At the PBEsol on r²SCAN geometries level, Cd migration by the vacancy mechanism in NbSi2 [P6222] (on Si's site, paired with a vacancy of Si) (remark: not checked against measurements) shows a vacancy–solute binding energy, positive for attraction of 0.21 eV.